DFT results

r²SCAN+rVV10, Reuss's bound at 300 K run on CsDyCdTe3 (Cmcm) finished: Reuss bulk modulus at 300 K by r2SCAN with dispersion forces = 19.0 GPa